crystal  system  functional  remark  q_Ga (IAO, ground state) [e]
Al2O3 layer on the (0001) surface of Al0.25Ga0.75N  Ga atom (bonded to 2 N at 2.00 to 2.01 Å and 1 Al at 2.77 Å; 2.3 Å from the defect's centre; 0.5 Å into the Al0.25Ga0.75N from the interface at the Ga face (0001) of Al0.25Ga0.75N) at an N vacancy (charge +1; 1.5 Å into the Al0.25Ga0.75N from the interface at the Ga face (0001) of Al0.25Ga0.75N) in a stack  HSE  one small model of the interface; the glass has partly ordered; includes a wider rearrangement of the stack; atoms move off their sites  0.43